Simulation summary

DFT (r2SCAN) predicts that the (310) surface of LaGa2N3 (lanthanum gallium nitride) (Cmc21, no. 36) has a surface energy γ of 1.4 J m-2.